Computed values

| formula | space group | case | method | remark | result |
|---|---|---|---|---|---|
| the second transition state in the aqueous cleavage of the Si-N bond of SiF3-NHSiH3 (a cluster model of silicon nitride) by acetic acid | - | 3 further explicit waters, etchant at 1 mol/L, associative path; at this point: H transfer | B3LYP-D4/C-PCM | - | length of the Si–N bond to the leaving group 1.713 Å; modulus of the imaginary frequency ωi 444 cm-1 |
| gas-phase DEA reaction BeF2 + e⁻ → BeF⁻ + F | - | - | CCSD(T)//ωB97X-D3(BJ) | not checked against measurements | reaction threshold energy from thermochemistry at 0 K 6.17 eV |
| platinum | #225 | free-standing (111) nanofilm (thickness 0.45 nm), 2 monolayers, 300 K, transport along [10-1] | PBEsol | not checked against measurements | width-normalized ballistic conductance at ΔEF = -0.2 eV 11.7 G₀/nm; width-normalized ballistic conductance at ΔEF = -0.1 eV 12.3 G₀/nm; width-normalized ballistic conductance at ΔEF = +0.1 eV 11.6 G₀/nm; width-normalized ballistic conductance at ΔEF = +0.2 eV 9.34 G₀/nm |
| formation of Mo(HF)NF* from Mo(NH)F2* on the Mo/N-terminated (001) surface of β-Mo2N | - | - | RPBE//rev-vdW-DF2 | this method puts whole depositions too far uphill | ΔE of reaction with adsorbates at infinite separation 1.85 eV |
| gas-phase electron-impact dissociative ionization e + TaH2Cl2 → TaH2Cl⁺ + Cl + 2e | - | - | PBE0-D3(BJ)//ωB97X-D3(BJ) | not checked against measurements | reaction threshold energy from thermochemistry at 0 K 12.75 eV |
| clean Si(100)-p(2×2) with buckled dimers | - | N atom (bonded to 2 C and Sn, and to Si of the surface) of intact adsorbed Sn(NMe2)4, adsorbate coverage of 0.85 per nm² | HSE06 ΔSCF on r2SCAN+rVV10 geometries | not checked against measurements; at best metastable, as a reacted form is lower | shift in N 1s binding energy from that of N bonded to 2 C and Sn in tetrakis(dimethylamido)tin(IV) vapour 1.33 eV |
| amorphous In-Ga-Zn oxide (In:Ga:Zn = 10:1:1) | - | O atom (bonded to 3 In; 3.48 Å from the defect) at an O vacancy holding one H (charge -1; as H on metal; the missing O was bonded to 4 In; nearest metals In at 2.2 Å, In at 2.2 Å, In at 2.2 Å, In at 2.3 Å and In at 3.6 Å) | LAK on r2SCAN geometries | such values missed their lab check; a learned potential made the glass; it may ionize in a larger cell; metals trap two of the electrons, and in HSE06 such forms are almost never as stable as charge +1 | ¹⁷O QCC (C_Q) 5.20 MHz |
| the gas-phase reaction GeCl4(AsH3) → GeCl4 + AsH3 | - | - | PBE0-D3(BJ) | a ligand is only loosely held | d_reactant(Ge-As), leaving ligand 4.136 Å; total Wiberg-Mayer bond order to the leaving ligand 0.00; Bader charge of the leaving ligand in the reactant 0.01 e; vertical electronic dissociation energy (unrelaxed fragments) 10 kJ/mol |